Formula & Symmetry & System & Functional & Remark & Result \\
\hline
quartz (silica) & P3221 & Cu–C defect pair (Cu_i–C_Si), charge +2, spin 1/2, about C1 symmetry, nucleus: Cu with 3 O at 1.80 to 2.14 Å and 1 Si at 2.61 Å, part of the defect and with the most spin & PBEsol on HSE06 geometries & transition-metal guests' couplings missed their lab check; much of the isotropic part may be the PAW potential's error; the orbital term is left out, and may be large & ⁶³Cu isotropic hyperfine constant 683 MHz \\
ZnInGaO4 (indium gallium zinc oxide) & R3m & substitutional As impurity at the Ga site, direction-averaged, ordered cell, neutral charge state & HSE06 (partly with r²SCAN force constants) + T-matrix and Boltzmann transport & the same calculation in r2SCAN missed its lab check; the real, disordered material conducts heat much less well & defect concentration giving Δκ_L/κ_L,0 = −10% at 300 K 1.4e+19 per cm³; defect concentration giving Δκ_L/κ_L,0 = −50% at 300 K 3.4e+20 per cm³ \\
NMe3 adsorbed on Si0.5Ge0.5(100)-(2×1), with one H on each dimer atom & - & coverage 0.82 per nm², intact & r²SCAN+rVV10 & one random arrangement of the alloy & total Bader charge summed over the adsorbate atoms, net of nuclear charge 0.00 e; vacuum-level change caused by the adsorbate -0.24 eV \\
adsorbed BCl3 on hydroxylated alpha-Al2O3(0001), 15.3 bridging OH/nm² & - & undissociated, 0.73 molecules/nm² & r²SCAN+rVV10 & not checked against measurements; a bond of the surface opens & ΔE_ads (negative means binding) -1.49 eV \\
adsorbate-free Rh(111) & - & N atom (bonded to 2 C and Hf) of intact adsorbed Hf(NMe2)4, adsorption density 1.01 nm⁻² & RPBE ΔSCF on r²SCAN+rVV10 geometries & not checked against measurements; the hole is probably overscreened in this small cell; a charge-transfer final state, so the main line may lie higher & N 1s core-level shift relative to N bonded to 2 C and Hf in gas-phase Hf(NMe2)4 (adsorbate-free surface's work function added) -0.01 eV \\
gaseous SiFBr3 & - & name: tribromofluorosilane & PBE0-D3(BJ)//ωB97X-D3(BJ) & - & vertical IP 10.57 eV; adiabatic IE 10.41 eV \\
W/Cu(110) (single adatom) & - & - & r²SCAN+rVV10 & functionals disagree on its spin & closest Cu separation at the diffusion saddle point (lowest-barrier hop) 2.43 angstrom; adatom z coordinate at the saddle point of the easiest hop, with the clean surface's topmost atom at z = 0 1.03 angstrom; Bader charge in the transition state (TS) of the easiest hop 0.31 e; adatom spin moment magnitude (Hirshfeld) at the lowest-barrier hopping saddle point 2.50 Bohr magnetons \\
TiC (titanium carbide) & Fm-3m & randomly distributed C vacancies, 12.0 defects per 100 lattice sites, i.e. 24% of the C sublattice & GGA-PBEsol & - & typical C–C NN distance 3.01 angstrom; typical separation of C from its nearest Ti neighbour 2.06 angstrom; typical Ti–Ti NN distance 2.93 angstrom \\
pristine TiN(100) & - & MoO2Cl2 adsorbed on a full inhibitor layer of trimethoxy(phenyl)silane (bound by SiPh(OMe)3 → SiC8H11O2* + CH3O*; 1.1 per nm²), less one molecule per cell,, 1.78 nm² surface unit cell & r²SCAN+rVV10 & not checked against measurements & adsorption energy of the intact molecule, negative when bound -5.10 eV \\
one Cu atom filling a monovacancy 0.7 Å beneath the Ru(10-10) surface & - & - & rev-vdW-DF2 & - & height h of Cu above the top atoms of the bare surface -0.61 angstrom; Cu offset from the lattice site 0.07 angstrom; Cu–Ru NN distance 2.63 angstrom; Cu Bader charge 0.02 e; maximum host-atom displacement Δr_max 0.04 angstrom \\
one Fe atom on defect-free freestanding single-layer 1T-PtS2 & - & - & RPBE on r²SCAN+rVV10 geometries & not checked against measurements; assumes that the spin changes freely & through-sheet diffusion barrier from the deepest site 1.85 eV \\
a-InGaO (In:Ga = 1:1) & - & O atom (bonded to 1 In and 2 Ga; 3.66 Å from the defect) at interstitial H (charge +1; as a hydroxyl; nearest metals In at 2.6 Å, In at 2.7 Å, Ga at 2.8 Å, In at 2.8 Å and Ga at 2.9 Å) & HSE06 on r²SCAN geometries & such values missed their lab check; a learned potential made the glass & C_Q(¹⁷O) 6.11 MHz \\
e + AsO2F → F + AsO2+ + 2e (dissociative ionization, gas phase) & - & - & r²SCAN-D4//ωB97X-D3(BJ) & not checked against measurements & thermodynamic energy threshold E_thr at 0 K 14.60 eV \\
amorphous indium gallium zinc oxide with an atomic ratio of In:Ga:Zn = 5:1:6 & - & In atom (bonded to 5 O; 2.93 Å from the defect) at interstitial H (charge +1; as a hydroxyl; nearest metals Zn at 2.4 Å, Zn at 2.4 Å, In at 2.5 Å, Zn at 2.8 Å and In at 2.9 Å) & LAK on r²SCAN geometries & such values missed their lab check, which had only other elements; a learned potential made the glass & indium-115 quadrupolar coupling C_Q 229 MHz \\
a-InGaO (In:Ga = 1:2) & - & Ga atom (bonded to 5 O; to 4 O without the defect; 3.76 Å from the defect) at an O vacancy (charge 0; the missing O was bonded to 1 In and 3 Ga; nearest metals In at 1.8 Å, Ga at 1.9 Å, Ga at 2.3 Å, Ga at 2.3 Å and Ga at 3.2 Å) & LAK on r²SCAN geometries & such values missed their lab check; a learned potential made the glass & ⁷¹Ga QCC (C_Q) -9.0 MHz \\
the reaction Si2Cl6* → SiCl2SiCl3* + Cl* on Ni/Si-terminated NiSi(111) precovered with 2.6 Si per nm² & - & 1.16 nm² cell & RPBE//rev-vdW-DF2 & - & reverse reaction barrier with respect to separately adsorbed products 1.58 eV; E_TS relative to the gas-phase reactant 1.16 eV \\
neutral F atom interacting with a neutral W atom in vacuum & - & lowest electronic state obtained, classical binary collision, repulsive part of the potential only, energy in the centre-of-mass frame & scalar-relativistic MP2 & not checked against measurements & σ_MT(E = 100 eV) 2.89 Å²; σ_MT(E = 300 eV) 1.80 Å²; σ_MT(E = 1000 eV) 0.968 Å²; σ_MT(E = 3000 eV) 0.479 Å² \\
OH* on O-precovered Mo(110), 10.7 O nm⁻² & - & 1.12 nm² surface supercell & r²SCAN+rVV10//rev-vdW-DF2 & the same calculation in rev-vdW-DF2 missed its lab check on clean surfaces; the layer has a lower arrangement that the search missed & formation energy ΔE_f with respect to gaseous H2O and H2 -1.46 eV; change in E_ads with respect to the pristine surface (positive = less strongly bound) 0.10 eV \\
boron on Si sites in the tetragonal WSi2(110) / N-terminated TiN(111) coincidence interface & - & interfacial solute density of one atom per 0.71 nm², 4:9 surface cells in coincidence at 0.2°, TiN side strained by 1.2% and 0.4% & r²SCAN & not checked against measurements; an idealized interface, with no sites tried inside the TiN & min E_seg vs. substitutional solute in bulk WSi2 (E_seg < 0: segregation favored) -1.56 eV \\
wurtzite-structure Al0.75Sc0.25N with 16.7% of its cation sites occupied by Y & - & ε = -1% (biaxial), (0001) film, Al28Sc12Y8N48 SQS supercell, collective wurtzite-to-wurtzite inversion via the layered-hexagonal geometry & r²SCAN+rVV10 & - & switched charge density along c divided by two (P_s) 106.6 μC/cm²; average displacement of the anions with respect to the cations 1.089 angstrom; average effective charge carried by an anion during switching -2.99 e \\
gaseous CoCl2(tmeda) & - & name: dichloro(tetramethylethylenediamine)cobalt & binary-encounter-Bethe (BEB) theory on Hartree-Fock orbitals with an ωB97M-V threshold & not checked against measurements; Hartree-Fock's electronic state may differ from DFT's & k_iz (Maxwellian, T_e = 2 eV) 5.9e-16 m³/s; k_iz (Maxwellian, T_e = 3 eV) 4.9e-15 m³/s; k_iz (Maxwellian, T_e = 5 eV) 3.3e-14 m³/s; k_iz (Maxwellian, T_e = 10 eV) 1.8e-13 m³/s \\
vapor-phase conversion of TaCl5 to Ta(N(CH3)2)Cl4 by protonolysis with HN(CH3)2 (byproduct HCl) & - & - & ωB97X-D3(BJ) & - & Δ‡S at 298 K and 1 bar (singlet PES, referenced to separated reactants) -166.1 J/(mol K); zero-point energy correction to the activation enthalpy from separated reactants (singlet pathway) -8.4 kJ/mol \\
tetragonal polymorph of HfO2 (P42/nmc) with 6.25% of its cations replaced by Al, one cation plane normal to the polar phase's b axis being filled before the adjacent one is started, and 1.56% of its O sites left vacant to balance the charge & - & Hf30Al2O63 supercell, cell shape and volume relaxed to zero stress & r²SCAN+rVV10 & - & volume per cation 32.83 Å^3 \\
atomic La adsorbed on the Si-terminated (112) facet of LaSi2 (structure type ThSi2) & - & most stable bulk-truncated termination & r²SCAN & not checked against measurements; uses lower magnetic states in which it wasn't relaxed; this ideal face wouldn't be stable in equilibrium & E_f^eff at 300 °C (relative to stoichiometric bulk) 3.09 eV \\